Calculated properties

Task: estimate the ωB97M-V/SMD//B3LYP-D4 result for the aqueous reaction between the OH⁻ anion and Si(SiH3)3-H (a cluster analogue of silicon) that breaks the Si–H bond (3 added explicit waters, c(etchant) = 1 mol/L, along the associative path) (remark: this method missed its lab check; the change with temperature is unreliable).
Answer: overall free-energy barrier ΔG‡ (80 °C, largest climb from the reactants or any earlier minimum) 86.3 kJ mol⁻¹ and log10 of the Eyring rate constant per bond (s⁻¹) at 80 °C and 1 M etchant 0.1

Task: estimate the PBEsol result for perovskite SrTiO3 with 1 Ge for Ti in 8 formula units (stress-free, space group R3) (remark: not checked against measurements; its symmetry isn't settled).
Answer: lowest Γ-point optical phonon frequency (40-atom cell, no LO-TO splitting) 19 1/cm and Gamma-point frequency of the top optical branch (40-atom cell, nonanalytic term omitted) 823 1/cm

Q: What does scalar-relativistic CCSD(T) give for an isolated pair of neutral Na and Ar atoms (lowest electronic state found, relative to the separate atoms) (remark: not checked against measurements)?
A: The interaction energy ΔE_int at 0.125 Å is 10075.4 eV, the interaction energy ΔE_int at 0.15 Å is 7402.3 eV, the interaction energy ΔE_int at 0.2 Å is 4321.4 eV, the interaction energy ΔE_int at 0.25 Å is 2715.1 eV, the interaction energy ΔE_int at 0.3 Å is 1820.6 eV and the interaction energy ΔE_int at 0.35 Å is 1293.2 eV.

Task: estimate the optB88-vdW//rev-vdW-DF2 result for SiClCH3(ads) → SiCH3(ads) + Cl(ads) on the Mo(110) surface (remark: the same calculation in rev-vdW-DF2 missed its lab check; the saddle is mainly another motion than the bond's breaking).
Answer: forward activation barrier from the adsorbed reactant 0.00 eV

Task: estimate the one-shot HSE06 on r2SCAN+rVV10 orbitals and geometries result for a Pca2_1 ZrO2 (001) slab in vacuum (6 cation layers) (polar axis c, in-plane lattice relaxed, with areas as cut, with 1 × (OH⁻ added on the positive face and H⁺ added on the negative face) per 27 Å² cell) (remark: not checked against measurements).
Answer: surface energy (mean of both faces, relative to the crystal and free H2O at 0 K) 1.13 J/m^2, relative energy (references: bulk monoclinic P21/c and free H2O, 0 K) 377.1 meV per cation and parent-crystal ΔE vs. bulk monoclinic (P21/c) 62.4 meV per cation

Q: What does ωB97X-D3(BJ) give for gaseous AlI2 (name: aluminium diiodide)?
A: The Hirshfeld charge on Al is 0.28 e, the Hirshfeld charge per I atom is -0.14 e, the Hirshfeld spin population on the Al atom is 0.70 and the Hirshfeld Nα − Nβ for each I atom is 0.15.

Task: estimate the PBE0-D3(BJ)//ωB97X-D3(BJ) result for electron-attachment-induced fragmentation of gaseous Co(O2CH) into O2CH⁻ and a neutral cobalt atom (remark: not checked against measurements).
Answer: 0 K thermochemical threshold energy 0.41 eV

Q: What does CCSD(T)//ωB97X-D3(BJ) give for the gas-phase dissociative ionization e⁻ + RuCpMe → RuCp⁺ + CH3 + 2 e⁻ (remark: not checked against measurements; some of this molecule's thresholds have a large triples correction)?
A: The 0 K thermochemical threshold energy is 8.72 eV.

Task: estimate the rev-vdW-DF2//r2SCAN+rVV10 result for the ligand transfer F* + AlCl2(CH3) → Cl* + AlFCl(CH3), which hands Cl to the added Al atom (originally bonded to 5 F) on (01-12) face of α-AlF3 after addition of one AlF3 formula unit (1.92 nm^2 surface supercell) (remark: not checked against measurements).
Answer: adsorption energy E_ads prior to reaction, with negative values for exothermic adsorption -2.32 eV, energy of the separated products relative to the separated reactants 0.24 eV, reaction energy to the adsorbed products, referenced to the separated reactants, excluding desorption -1.24 eV, E_des of the gaseous product 1.48 eV and E_rxn for the most stable form of the surface found, isolated reactants to isolated products 0.06 eV

Q: What does transition-state theory on RPBE//r2SCAN+rVV10 give for the reaction H* + H* → H2(g) (recombinative desorption) at the two atoms of one dimer (Si-H and C-H) on Si(001)-(2×1):H (periodic surface cell, 2.36 nm²) (remark: r2SCAN+rVV10 missed its lab check on barriers)?
A: The common logarithm of the reaction rate constant over the barrier (s⁻¹) at T = 400 °C is -7.6, the common logarithm of the reaction rate constant over the barrier (s⁻¹) at T = 600 °C is -2.8, the common logarithm of the reaction rate constant over the barrier (s⁻¹) at T = 800 °C is 0.3 and the common logarithm of the reaction rate constant over the barrier (s⁻¹) at T = 1000 °C is 2.4.

Q: What does r2SCAN+rVV10//rev-vdW-DF2 give for the (201) nickel monosilicide surface (space group Pnma, orthorhombic) (outer planes as cut: Ni/Si/Si/Ni at depths of 0.0/0.4/0.6/1.0 Å, axes: 5.2 × 3.4 × 5.6 Å) (remark: not checked against measurements)?
A: The work function φ is 4.87 eV.
Experiment gives NiSi (Pnma) a work function of 4.82 eV.

Q: What does PBEsol + Boltzmann transport with a constant relaxation time give for CaAu (space group Cmcm, orthorhombic) (structure optimized with r2SCAN, axes chosen so that b > c > a) (remark: the same calculation in r2SCAN missed its lab check on Hall coefficients for a constant mean free path; a component's sign depends on the scattering that is assumed)?
A: The initial slope dρ_H/dB of the ordinary Hall resistivity for B ∥ a at 295 K (negative if electron-like) is -0.640 ×10⁻¹⁰ m³/C, the weak-field ordinary Hall coefficient at 295 K with the magnetic field along the b axis is 0.300 ×10⁻¹⁰ m³/C, the low-field ordinary Hall coeff. (295 K, B ∥ c, n-type negative) is 0.300 ×10⁻¹⁰ m³/C and the 295 K ordinary Hall coeff. (low field, avg. over directions, − for electrons, + for holes) is -0.013 ×10⁻¹⁰ m³/C.